Computed values

At the HISS level, the (11-20) surface of Hf2ZrNbN4 (space group P-6m2) (7.7 Å film) shows a theoretical bandgap of 0.00 eV.

According to optPBE-vdW, NaOsF6 (space group C2) has a theoretical bandgap of 1.23 eV.

At the DFT (r2SCAN) level, Li3CuCl4 (space group R3m, no. 160) shows a theoretical bandgap of 2.24 eV.

According to hybrid DFT (HSE06), Ca2NbN3 (space group C2/c, no. 15) has a theoretical bandgap of 2.10 eV.

According to optB86b-vdW, Cd5S4Se (space group I-4, no. 82) has a theoretical bandgap of 0.86 eV.

At the hybrid DFT (HSE06) level, Fe2PtNi (space group R-3m, no. 166) shows a theoretical bandgap of 0.00 eV.

According to HSEsol, the (100) surface of Sr2IrO3 (space group Immm, no. 71) (5.5 Å film) has a theoretical bandgap of 0.00 eV.

At the hybrid DFT (HSE06) level, AuIn2 (space group I4/mcm, no. 140) shows a theoretical bandgap of 0.00 eV. Experiment gives AuIn2 (Fm-3m) a band gap of 0 eV (a metal, no gap).

According to hybrid DFT (HSE06), a (001) slab of MoIrAl (about 11 Å thick ({10-10} on the underlying hexagonal axes), with Ge for the outermost Al) has a theoretical bandgap of 0.00 eV.

According to hybrid DFT (HSE06), a (0001) slab of Cr2Mn (about 12 Å thick ({111} on the underlying cubic axes), with V for the outermost Cr) has a theoretical bandgap of 0.00 eV.

At the DFT (LDA) level, Al3GaSb2As2 (space group Cmm2, no. 35) shows a theoretical bandgap of 0.43 eV.

At the DFT (r2SCAN) level, the (100) surface of LaBiTe (space group Pnma, no. 62) (16.0 Å film) shows a theoretical bandgap of 0.00 eV.

At the PBEsol+DMFT level, a (001) slab of FeAs (about 9 Å thick) (remark: not the ground state) shows a theoretical bandgap of 0.00 eV.

According to DFT-PBEsol, the (11-20) surface of Mo4C3 (space group R3m) (6.0 Å film) has a theoretical bandgap of 0.00 eV.

At the hybrid DFT (HSE06) level, BaPt2Zn4 (space group P42/mnm) shows a theoretical bandgap of 0.00 eV.

According to hybrid DFT (HSE06), the (100) surface of K2NaNbO4 (space group I-4, no. 82) (8.6 Å film) has a theoretical bandgap of 4.51 eV.

According to hybrid DFT (HSE06), a (110) slab of AuCu2Zn (about 9 Å thick ({101} on the underlying tetragonal axes), with Ag for the outermost Au) has a theoretical bandgap of 0.00 eV.

According to DFT (r2SCAN), the (11-20) surface of Ru2PtAg (space group R3m) (4.1 Å film) has a theoretical bandgap of 0.00 eV.

At the hybrid DFT (HSE06) level, the (001) surface of HfPtPd2 (space group Cmcm, no. 63) (4.6 Å film) shows a theoretical bandgap of 0.00 eV.

According to hybrid DFT (HSE06), the (010) surface of Tl3Cd2I7 (space group Pbam, no. 55) (14.7 Å film) has a theoretical bandgap of 2.89 eV.

At the WC level, Nb6WPt (space group I4/mmm, no. 139) shows a theoretical bandgap of 0.00 eV.

At the DFT-PBEsol level, V3Rh2Pt (space group P4/mmm, no. 123) shows a theoretical bandgap of 0.00 eV.

According to hybrid DFT (HSE06), the (110) surface of BaMg3 (space group Fm-3m, no. 225) (16.5 Å film) has a theoretical bandgap of 0.00 eV.

According to hybrid DFT (HSE06), Mg2AgGaS4 (space group I-42m) has a theoretical bandgap of 3.32 eV.